Calculated properties

* 4H-SiC, Li substitutional on C, 4H polytype, Li displaced from the quasi-cubic C site into a vacancy-interstitial-like configuration, q = -1, defect density 1e20 cm^-3, without phonon-carrier scattering: r²SCAN + T-matrix and Boltzmann transport (remark: this method missed its lab check on dopants that give free carriers; the defect's scattering is probably a little low) κ_L (⊥ c, 300 K) 209 W m⁻¹ K⁻¹, κ_ph(300 K) along c 184 W m⁻¹ K⁻¹
* GaInZnO4 (R3m), Sc substitutional on Zn, ordered structure, charge state +1, phonon-carrier scattering neglected, defect concentration 1×10²⁰ cm⁻³, directionally averaged: r²SCAN + T-matrix and Boltzmann transport (remark: this method missed its lab check on dopants that give free carriers; the defect's scattering is probably a little low; the real, disordered material conducts heat much less well) lattice thermal conductivity at 300 K with a boundary scattering length of 20 nm 5.45 W m⁻¹ K⁻¹, lattice thermal conductivity at 300 K with a boundary scattering length of 100 nm 9.76 W m⁻¹ K⁻¹, lattice thermal conductivity at 300 K with a boundary scattering length of 1000 nm 16.7 W m⁻¹ K⁻¹
* zinc-blende BP (F-43m), As substitutional on P, electrically neutral: r²SCAN + T-matrix and Boltzmann transport (remark: this method missed its lab check) κ_L at 300 K with 1 × 10¹⁷ defects/cm³ 471 W m⁻¹ K⁻¹, phononic thermal conductivity at 300 K with 1 × 10¹⁸ defects per cubic centimeter 454 W m⁻¹ K⁻¹, 300 K lattice thermal conductivity at a defect density of 1E19 cm-3 367 W m⁻¹ K⁻¹, κ_latt(300 K) at a defect concentration of 1×10²⁰ cm⁻³ 202 W m⁻¹ K⁻¹, lattice thermal conductivity at 300 K for a defect concentration of 1 × 10²¹ cm⁻³ 76.4 W m⁻¹ K⁻¹
* bixbyite In2O3 (Ia-3), Ta on In's site, C2-symmetric In site, charge +2, no free-carrier scattering, 1e20 defects/cm³: r²SCAN + T-matrix and Boltzmann transport (remark: this method missed its lab check on dopants that give free carriers; the defect's scattering is probably a little low) lattice thermal conductivity at 300 K with a boundary scattering length of 20 nm 3.49 W m⁻¹ K⁻¹, lattice thermal conductivity at 300 K with a boundary scattering length of 100 nm 5.72 W m⁻¹ K⁻¹, lattice thermal conductivity at 300 K with a boundary scattering length of 1000 nm 9.62 W m⁻¹ K⁻¹
* wurtzite AlN, interstitial O atom, charge state 0, orientational average: PBEsol (partly with r²SCAN force constants) + T-matrix and Boltzmann transport (remark: the same calculation in r2SCAN missed its lab check) κ_L at 300 K with 1 × 10¹⁷ defects/cm³ 312 W m⁻¹ K⁻¹, phononic thermal conductivity at 300 K with 1 × 10¹⁸ defects per cubic centimeter 308 W m⁻¹ K⁻¹, 300 K lattice thermal conductivity at a defect density of 1E19 cm-3 277 W m⁻¹ K⁻¹, κ_latt(300 K) at a defect concentration of 1×10²⁰ cm⁻³ 172 W m⁻¹ K⁻¹, lattice thermal conductivity at 300 K for a defect concentration of 1 × 10²¹ cm⁻³ 66.6 W m⁻¹ K⁻¹
* ZB InAs, Cl substitutional on As, charge state +2, free-carrier scattering neglected, defect concentration 1 × 10²⁰ cm⁻³: r²SCAN + T-matrix and Boltzmann transport (remark: this method missed its lab check on dopants that give free carriers; the defect's scattering is probably a little low; the host's gap nearly or wholly closes in this functional) lattice thermal conductivity at 300 K with a boundary scattering length of 20 nm 2.47 W m⁻¹ K⁻¹, lattice thermal conductivity at 300 K with a boundary scattering length of 100 nm 4.30 W m⁻¹ K⁻¹, lattice thermal conductivity at 300 K with a boundary scattering length of 1000 nm 7.08 W m⁻¹ K⁻¹
* MgO (Fm-3m): r²SCAN + Boltzmann transport (3- and 4-phonon and isotope scattering) (remark: not checked against measurements) lattice thermal conductivity at 300 K with a boundary scattering length of 20 nm 19.7 W m⁻¹ K⁻¹, lattice thermal conductivity at 300 K with a boundary scattering length of 100 nm 32.9 W m⁻¹ K⁻¹, lattice thermal conductivity at 300 K with a boundary scattering length of 1000 nm 45.0 W m⁻¹ K⁻¹
* beta-Si3N4, interstitial O atom, isotropic average, with 1e20 neutral defects per cm³: PBEsol (partly with r²SCAN force constants) + T-matrix and Boltzmann transport (remark: the same calculation in r2SCAN missed its lab check; this method makes the pure crystal's conductivity far too high) phonon thermal conductivity at 300 K including only the defect's force-constant perturbation and not its mass 128 W m⁻¹ K⁻¹
* cubic diamond (C), substitutional Pd, q = +1, 1 unpaired spin, without phonon-carrier scattering: HSE06 (partly with r²SCAN force constants) + T-matrix and Boltzmann transport (remark: the same calculation in r2SCAN missed its lab check on dopants that give free carriers; leaves out scattering by the defect's spin or reorientation; rough, as its spin state depends on the k-points) κ_L at 300 K with 1 × 10¹⁷ defects/cm³ 2590 W m⁻¹ K⁻¹, phononic thermal conductivity at 300 K with 1 × 10¹⁸ defects per cubic centimeter 2360 W m⁻¹ K⁻¹, 300 K lattice thermal conductivity at a defect density of 1E19 cm-3 1470 W m⁻¹ K⁻¹, κ_latt(300 K) at a defect concentration of 1×10²⁰ cm⁻³ 436 W m⁻¹ K⁻¹
* bromellite (BeO), Mg substitutional on Be, defects of charge -2, no scattering by free electrons or holes, mean over crystal directions: r²SCAN + T-matrix and Boltzmann transport (remark: this method missed its lab check on dopants that give free carriers; the defect's scattering is probably a little low) κ_L at 300 K with 1 × 10¹⁷ defects/cm³ 352 W m⁻¹ K⁻¹, phononic thermal conductivity at 300 K with 1 × 10¹⁸ defects per cubic centimeter 338 W m⁻¹ K⁻¹, 300 K lattice thermal conductivity at a defect density of 1E19 cm-3 253 W m⁻¹ K⁻¹, κ_latt(300 K) at a defect concentration of 1×10²⁰ cm⁻³ 86.8 W m⁻¹ K⁻¹, lattice thermal conductivity at 300 K for a defect concentration of 1 × 10²¹ cm⁻³ 18.5 W m⁻¹ K⁻¹
* diamond cubic Si (Fd-3m), substitutional Be, charge state -2, free-carrier scattering neglected, defect concentration 1 × 10²⁰ cm⁻³: r²SCAN + T-matrix and Boltzmann transport (remark: this method missed its lab check on dopants that give free carriers) κ_lat at 300 K with the defects modeled as pure mass disorder 142 W m⁻¹ K⁻¹, κ_lat at 300 K with the defect modeled as a pure force-constant perturbation 134 W m⁻¹ K⁻¹
* alpha-Al2O3, S substitutional on O, isotropic average, with 1e20 neutral defects per cm³: HSE06 (partly with r²SCAN force constants) + T-matrix and Boltzmann transport (remark: the same calculation in r2SCAN missed its lab check) κ_lat at 300 K with the defects modeled as pure mass disorder 36.3 W m⁻¹ K⁻¹, κ_lat at 300 K with the defect modeled as a pure force-constant perturbation 32.5 W m⁻¹ K⁻¹